{"compound": "Al transport along the Σ11 (113)/[1-10] symmetric tilt grain boundary in face-centred cubic Ir", "method": "r²SCAN", "remark": "this method missed its lab check", "diffusion barrier of the Al_IrV_Ir pair along [1-10] [eV]": 1.30, "diffusion barrier of the Al_IrV_Ir pair along [33-2] [eV]": 2.47}